* B-doped wurtzite Al0.75Sc0.25N with B on 4.17% of cation sites, cell and ions relaxed to zero stress, single Al34Sc12B2N48 SQS cell: r2SCAN meta-GGA basal-plane static dielectric constant at fixed strain 9.56, static dielectric constant along c at fixed strain 12.78
* B-doped wurtzite Al0.67Sc0.33N with B on 16.7% of cation sites, (0001) film, biaxial strain ε = -3%, one quasi-random cation arrangement in an Al24Sc16B8N48 cell: r2SCAN+rVV10 (remark: not checked against measurements) basal-plane static dielectric constant at fixed strain 11.01, static dielectric constant along c at fixed strain 15.50
* wurtzite BeO with Zn on 50% of the cation sites, stress-free, one quasi-random Be24Zn24O48 cell: r2SCAN meta-GGA (remark: not checked against measurements) basal-plane static dielectric constant at fixed strain 8.68, static dielectric constant along c at fixed strain 9.41, high-frequency relative permittivity ε∞ perpendicular to c 3.52, high-frequency dielectric constant parallel to the c axis 3.60
* wurtzite Al0.75Sc0.25N with Si on 8.33% of the cation sites and C on 8.33% of the anion sites, cell and ions relaxed to zero stress, single Al32Sc12Si4C4N44 SQS cell: DFT (PBEsol) basal-plane static dielectric constant at fixed strain 10.05, static dielectric constant along c at fixed strain 13.84